Simulation summary

## a-In–Ga–Zn–O with cation ratio In:Ga:Zn = 2:1:2, Zn atom (bonded to 3 O; to 4 O without the defect; 3.78 Å from the defect) at an O vacancy holding one H (charge -1; as H on metal; the missing O was bonded to 2 In and 2 Zn; nearest metals Zn at 2.0 Å, In at 2.1 Å, In at 2.3 Å, Zn at 2.4 Å and Ga at 2.7 Å)
r2SCAN results
remark: such values missed their lab check; a learned potential made the glass; it may ionize in a larger cell; metals trap two of the electrons, and in HSE06 such forms are almost never as stable as charge +1
nuclear quadrupole coupling constant C_Q of ⁶⁷Zn: -15.5 MHz
electric-field-gradient (EFG) asymmetry η: 0.16

## reaction IrF(NH₂)(g) + e⁻ → Ir(NH₂)⁻(g) + F(g)
CCSD(T)//ωB97X-D3(BJ) results
remark: not checked against measurements; a ground state's spin is unsure
thermochemical threshold E_th(0 K): 3.65 eV

## molybdenum (Mo) (Im-3m, No. 229), under uniaxial strain perpendicular to (100), in-plane lattice parameters fixed
r2SCAN results
separation of the neighboring molybdenum atoms pulled apart most under tensile loading to 0% strain: 3.151 Å
separation of the neighboring molybdenum atoms pulled apart most under tensile loading to 1.2% strain: 3.189 Å
separation of the neighboring molybdenum atoms pulled apart most under tensile loading to 3% strain: 3.246 Å
separation of the neighboring molybdenum atoms pulled apart most under tensile loading to 6% strain: 3.340 Å
separation of the neighboring molybdenum atoms pulled apart most under tensile loading to 9% strain: 3.435 Å

## a-InGaZnO₄ obtained at a quenching rate of 3 K ps⁻¹, O atom (neighbours Zn at 2.10 Å (which has 4 O), In at 2.15 Å (6 O), In at 2.18 Å (6 O), In at 2.32 Å (6 O); 2.55 Å from the defect) at interstitial H (charge -1; as H on metal; nearest metals Zn at 1.8 Å, In at 2.0 Å, Zn at 2.1 Å, Ga at 3.1 Å and Ga at 3.4 Å)
HSE06 ΔSCF on r2SCAN geometries results
remark: not checked against measurements; a learned potential made the glass; usually not the lowest form at this charge; includes a lasting rearrangement of the glass; without the cell's charged background, about 0.2 eV higher per unit of positive charge
O 1s chemical shift in binding energy, referenced to the average of all O sites in the defect-free film: -0.80 eV

## rutile cell of 8 TiO₂ formula units in which hafnium replaces 1 of the titanium atoms, (001)-oriented film under +2% biaxial strain, space group C2, axes of the ideal rutile cell with a ≤ b
LDA results
remark: not checked against measurements; functionals disagree on how polar it is; undoped rutile TiO2 comes out much too soft; includes local shifts around the defects
average Ti polar off-centering along a: 0.015 Å
average polar displacement of Ti along b: 0.015 Å
c component of the average Ti polar displacement: 0.000 Å

## monoclinic HfO₂(-111) hydroxylated to 2.3 bridged and 2.3 terminal OH groups/nm², surface Hf atom (bonded to 5 O; 1.6 Å below the adsorbate-free surface's top heavy atom) beside the adsorbed product of the step O-H* + (O)2Hf(NEtMe)2* → (O)3Hf(NEtMe)* + HNEtMe (earlier: Hf(NEtMe)4 binds at O-H and loses NEtMe as HNEtMe, then the grafted group loses NEtMe as HNEtMe to another O-H), surface coverage 0.76 nm⁻²
HSE06 ΔSCF on r2SCAN+rVV10 geometries results
remark: its lab check passed, but had no case like this; the product may have lower forms; less sure for a transition metal in a compound
ΔE_B(Hf 4f7/2) relative to the substrate line: 0.05 eV

## HCHO* → CH₂* + O* on C49 TiSi₂(021) (Si-terminated, a < c < b setting)
optB88-vdW//rev-vdW-DF2 results
remark: not checked against measurements; the surface itself rearranges
reaction energy with each species adsorbed separately: -1.19 eV

## single Li atom on freestanding h-BN monolayer with a 21.8° tilt grain boundary of pentagon-heptagon (5-7) pairs containing B-B bonds
r2SCAN+rVV10 results
remark: this method missed its lab check
E_bind at the most favourable binding site, free-atom reference, positive when bound: 0.87 eV
E_TS (through-sheet penetration, free atom = 0): 1.73 eV
energy at the most stable site relative to bulk Li: 0.75 eV
E_TS for penetration vs. bulk Li: 3.35 eV
energy at the global minimum site vs. adatom on the pristine sheet: -0.72 eV
saddle-point energy for permeation through the sheet, relative to an adatom on the pristine sheet: 1.88 eV

## fcc Ir symmetric tilt Σ5 (210)/[001] GB with Ru solute, 1 solute atom per 0.83 nm²
r2SCAN results
remark: only its sign was checked against measurements; the fracture surfaces are metastable
change in Griffith work of interfacial separation per solute atom (Rice-Wang, negative if embrittling), solute at the energetically preferred site on either fracture surface: -0.03 eV
segregation-induced change in ideal work of fracture per unit area, solute at its most stable site on either fracture surface: -0.01 J/m^2

## reaction MoO₂H(g) + e⁻ → Mo(O)H⁺(g) + O(g) + 2e⁻
B2GP-PLYP-D3(BJ)//ωB97X-D3(BJ) results
remark: not checked against measurements
thermochemical threshold E_th(0 K): 14.51 eV

## SiC (P63mc), interstitial He at the double Shockley stacking fault (6,2) on (0001), 4H polytype, Zhdanov numbers counted towards the Si face, charge 0
HSE06 on r2SCAN geometries (VASP) results
remark: not checked against measurements
minimum segregation energy over sites in or beside the fault (negative for attraction): 0.559 eV

## RbAgF₃ (I4/mcm, No. 140), DFT-r2SCAN optimised crystal structure
r2SCAN + spin-orbit coupling + Boltzmann transport with a constant mean free path results
remark: the same calculation in r2SCAN missed its lab check; the mean Hall coefficient's sign depends on the scattering that is assumed
ordinary Hall effect (OHE) coefficient in a weak a-axis magnetic field at 295 K (negative for electrons): -6.47 ×10⁻¹⁰ m³/C
295 K low-field ordinary Hall coefficient (B along c, electrons negative, holes positive): 3.14 ×10⁻¹⁰ m³/C
ordinary ⟨R_H⟩ (295 K, B → 0, orientation average): -3.27 ×10⁻¹⁰ m³/C

## (101)-oriented SiO₂ in the alpha-cristobalite phase with 4.9 surface F atoms per nm², etch step (*O)3SiF + COF2(g) → (*O)2SiF2 + *OCOF (COF2 breaking the Si-O back bond), 1.63 nm² surface cell
rev-vdW-DF2//r2SCAN+rVV10 results
remark: r2SCAN+rVV10 missed its lab check on barriers
forward barrier from the adsorbed state: 1.79 eV
transition state energy E_TS referenced to the free reactants: 1.55 eV
reverse barrier: 1.21 eV
E_a,overall (largest value of later-state energy minus earlier-state energy): 1.79 eV

## Ti(HBr)N/TiN(100) with mixed N/Ti termination
r2SCAN+rVV10//rev-vdW-DF2 results
remark: the same calculation in rev-vdW-DF2 missed its lab check; some starts fell apart, so it may be short-lived
formation energy relative to Ti(s), HBr(g), NH₃(g) and H₂(g): 0.53 eV

## non-crystalline Ga-Zn oxide of metal composition Ga:Zn = 1:5, Ga atom (bonded to 4 O at 1.79 to 1.94 Å) (the lower in coupling of 2 such), undefected host, quenched structure no. 2
HSE06 on r2SCAN geometries results
remark: such values missed their lab check; a learned potential made the glass
⁷¹Ga C_Q: -23.6 MHz

## hexagonal gallium nitride, Na atom occupying a Ga lattice site, charge +1, spin 3/2, about C3v symmetry, nucleus: Ga with 4 N at 1.94 to 1.95 Å, 3.45 Å from the atom with the most spin, mean of 3 alike
PBEsol on HSE06 geometries results
remark: the isotropic part lacks core polarization
A_iso(⁶⁹Ga): -5.79 MHz
b(⁶⁹Ga) (axial hf term, A∥ = a + 2b): 0.20 MHz

## gas-phase addition reaction of MoOCl₃ with BH₃ giving MoH(BH₂O)Cl₃
transition-state theory with Eckart tunneling on PBE0-D3(BJ)//ωB97X-D3(BJ) results
remark: not checked against measurements; part of the path wasn't followed, so the barrier may be higher; overstated, as the saddle lies below the reactants; may be far slower at low pressure
log10 of the bimolecular rate constant in cm³/(molecule·s) at 100 °C (high-pressure limit): -10.5
log10 of the bimolecular rate constant in cm³/(molecule·s) at 200 °C (high-pressure limit): -11.2
log10 of the bimolecular rate constant in cm³/(molecule·s) at 300 °C (high-pressure limit): -11.6
log10 of the bimolecular rate constant in cm³/(molecule·s) at 400 °C (high-pressure limit): -11.8

## ZrCl₄ adsorbate on dimerized Si₀.₅Ge₀.₅(100), 2×1 reconstruction, every dimer atom carrying exactly one Cl, adsorbed as the whole molecule, 0.82 per square nanometre
RPBE-D3//r2SCAN+rVV10 results
remark: not checked against measurements; one random arrangement of the alloy
adsorption energy (negative if bound): -0.28 eV

## CH₃C* -> CH₂C* + H* on PtSi(011) with Si termination, in the b < a < c setting
harmonic transition-state theory on RPBE//rev-vdW-DF2 results
remark: the surface itself rearranges
log10 k_fwd (s⁻¹) at 200 °C: 4.1
log10 k_fwd (s⁻¹) at 300 °C: 5.6
log10 k_fwd (s⁻¹) at 400 °C: 6.7
lg(k_rev/s⁻¹) at 300 °C, site-normalised, unit coverages: 2.4

## hydrogen transfer from adsorbed SiH₃Br to the Si-terminated TiSi(210) surface (b < c < a setting) to form adsorbed SiH₂Br
harmonic transition-state theory on r2SCAN+rVV10//rev-vdW-DF2 results
remark: the same calculation in rev-vdW-DF2 missed its lab check on barriers; it probably has a faster way to split
log10 k_fwd (s⁻¹) at 200 °C: 11.4
log10 k_fwd (s⁻¹) at 300 °C: 11.8
log10 k_fwd (s⁻¹) at 400 °C: 12.0
lg(k_rev/s⁻¹) at 300 °C, site-normalised, unit coverages: 11.7
log10 of the reaction probability per incident gas molecule at 300 °C: 0.0

## a shorted capacitor of wurtzite Al0.67Sc0.33N (0001) between SrO-ended SrRuO3(001) electrodes, 8 cation planes thick, ordered alloy with zigzag chains of the rarer cation, cubic perovskite SrRuO3 strained to fit the film, abrupt single-domain model, polarity named as it started, at the interface that the polarization points away from
r2SCAN+rVV10 results
remark: not checked against measurements; the electrode is strained by up to 6.2%; the film didn't stay uniform, so its phase and any polarization are only the starting ones; an electrode reconstructed
interfacial Sc–O contact density (Sc in the film, O in the electrode): 2.4 per nm²
shortest Sc(film)–O(electrode) distance: 2.12 Å
mean contact distance d(Sc_film–O_electrode): 2.12 Å
interfacial N–Sr contact density (N in the film, Sr in the electrode): 12.1 per nm²
shortest N(film)–Sr(electrode) distance: 2.61 Å
mean contact distance d(N_film–Sr_electrode): 2.86 Å

## gaseous SiCl3(OiPr), name: trichloro(isopropoxy)silane
PBE0-D3(BJ)//ωB97X-D3(BJ) results
remark: not checked against measurements
vertical IP: 10.55 eV
AIE: 9.92 eV
adiabatic electron affinity EA_ad: 0.44 eV
first VDE of the corresponding monoanion: 2.61 eV

## the reaction TiCl2* + H* → TiCl* + HCl* on Al-terminated γ-TiAl(110)
rev-vdW-DF2 results
remark: this method missed its lab check
activation energy E_a (reference: reactants adsorbed separately): 2.45 eV

## gas-phase ion-pair formation e⁻ + CH3C≡CH → C2H⁻ + CH3⁺ + e⁻, parent molecule: propyne
ωB97M-V//ωB97X-D3(BJ) results
remark: not checked against measurements
thermochemical threshold E_th(0 K): 12.17 eV